DFT results

crystal, space group, case, method, remark, lowest zone-centre optic mode frequency (negative when imaginary) [cm-1]
orthorhombic AlC2N, Pmm2, -, DFT-PBEsol, -, -716.1
hexagonal LaSi2, P6/mmm, -, DFT (r2SCAN), "doubtful: differences from other cells or methods may come from unequal k-meshes, smearings or other settings", 70.05
ZrSe2, P-3m1, -4.5% uniaxial strain along [11-20], CHGNet 0.3.0+D3(BJ) (machine-learned potential), -, 86.41
Al3SbAs2, P3m1, -, PET-OMat-S (machine-learned potential), -, 51.93